crystal  theory  remark  result
KAgO(110)/TiO2(101) [I4_1/amd] stack  r²SCAN+rVV10  -  ideal work of separation (W_sep) 1.02 J m⁻²; shortest distance across the interface 2.05 Å; interface dipole potential step ΔV -4.16 eV
I4/mcm Co2B(101) on Pm-3m ZrIr3(100)  r²SCAN+rVV10  -  ideal work of separation (W_sep) 5.03 J m⁻²; shortest distance across the interface 2.14 Å; ΔΦ (Co2B relative to ZrIr3) -0.57 eV
Co(0001) on a brookite-type TiO2(110) substrate  r²SCAN+rVV10  this method failed a lab check: a work of adhesion's change between two substrates  separation work 1.12 J m⁻²; work of adhesion (lesser of the work of separation and twice the metal surface energy) 1.12 J m⁻²; equilibrium wetting angle θ_eq 124 °
Fm-3m ThGe(100) on Fm-3m HfN(100)  r²SCAN+rVV10  -  ideal work of separation (W_sep) 1.70 J m⁻²; shortest distance across the interface 2.73 Å; ΔΦ (ThGe relative to HfN) 1.72 eV
Gd3BiO3(001)/SrMg2As2(0001) stack  r²SCAN+rVV10  -  ideal work of separation (W_sep) 1.16 J m⁻²; shortest distance across the interface 2.00 Å; interface dipole potential step ΔV -0.94 eV
SrPd5(10-10)/SnTe(111) stack  r²SCAN+rVV10  this method failed a lab check: work of separation  ideal work of separation (W_sep) 2.12 J m⁻²
InGaSb2(100) [zincblende (110)]/hexagonal CuI(10-10) stack  r²SCAN+rVV10  -  ideal work of separation (W_sep) 0.27 J m⁻²; shortest distance across the interface 2.52 Å; interface dipole potential step ΔV -0.29 eV
PtSe2(0001)/ZnSe(110) stack  r²SCAN+rVV10  this method failed a lab check: work of separation  ideal work of separation (W_sep) 0.22 J m⁻²
AlGaAs2(100) [zincblende (110)]/InGaAs2(100) [zincblende (110)] stack  r²SCAN+rVV10  -  ideal work of adhesion 1.73 J m⁻²; minimum film–substrate interatomic distance 2.46 Å; interfacial dipole shift -0.07 eV
PtSe2(0001)/ScB2(10-11) stack  r²SCAN+rVV10  -  ideal work of separation (W_sep) 1.07 J m⁻²; shortest distance across the interface 2.10 Å; ΔΦ (PtSe2 relative to ScB2) 1.14 eV
Y2C3(110)/Mg3P2(110) stack  r²SCAN+rVV10  this method failed a lab check: work of separation  ideal work of separation (W_sep) 1.64 J m⁻²
Ni3Se2(01-12)/Nb3B2(100) stack  r²SCAN+rVV10  -  ideal work of separation (W_sep) 3.87 J m⁻²; shortest distance across the interface 1.99 Å; ΔΦ (Ni3Se2 relative to Nb3B2) 1.46 eV